crystal & symmetry & case & theory & remark & result \\
\hline
RhAl3 & P63/mmc & Si substituting for Al (3-fold site), 1 in 24 & hybrid DFT (HSE06) & - & substitution energy 1.0 eV \\
BaPdAg2Ga4 & R-3m & (10-10) surface, 6.3 Å film & DFT (LDA) & - & N(E) within ~0.2 eV of E$_{F}$ 0.410 states/eV per atom \\
La$_{4}$PtNi$_{2}$Pd intermetallic & Pmm2 & - & DFT (PBEsol) & - & N(E) within ~0.4 eV of E$_{F}$ 0.788 states/eV per atom; G$_{VRH}$ 19.32 GPa; modulus of elasticity (Hill average) 53.33 GPa; maximum phonon frequency at Γ (simulation cell) 131.6 1/cm; La$_{4}$PtPd$_{3}$–La$_{4}$PtNi$_{3}$ mixing energy (Pmm2 endmembers as reference) 9.502 meV/atom; Poisson's ratio (Hill) 0.380 \\
Ti$_{2}$Nb$_{4}$Ni$_{9}$ intermetallic & Cm & - & hybrid DFT (HSE06) & - & theoretical electronic band gap 0.0 eV \\
SrVO2H & P4/mmm & Mn substituting for V, 1 in 8 & DFT (r2SCAN) & - & substitution energy 1.2 eV \\
zirconium gallium selenide (Zr$_{3}$GaSe) & Cmcm & - & optPBE-vdW & - & ΔH$_{f}$ -0.7 eV/atom \\
Cu$_{2}$ZnGeTe$_{4}$ & I$\bar{4}$ & Sn on the Zn site, 1 in 4 & r2SCAN+rVV10 & doubtful & substitution energy 1.8 eV \\
CoPdNi$_{4}$ intermetallic & P3m1 & - & EAM (force field) & - & compression modulus 166 GPa \\